Compound & System & Method & Remark & E(+1/0) − E_V in terms of the 4H-SiC valence band edge [eV] & E(0/-1) − E_V in terms of the 4H-SiC valence band edge [eV] \\
\hline
Si dangling bond (backed by three C) with N in place of the Si near the interface of SiO2 on the polar faces of 4H-SiC (model 2) & depth 0.8 Å in the 4H-SiC, SiO2 on Si-face (0001), interface 1 & HISS & one site in one model; the same calculation in HSE06 missed its lab check & 1.06 & 3.64 \\